DFT results

cubic STO, substitutional iridium impurity at the titanium site by DD-RSH-CAM -> Ir–O nearest-neighbour bond length for charge 0 1.96 Å, Ir off-site displacement, q = 0 0.00 Å, Ir–O nearest-neighbour bond length for charge -1 2.02 Å, Ir off-site displacement, q = -1 0.00 Å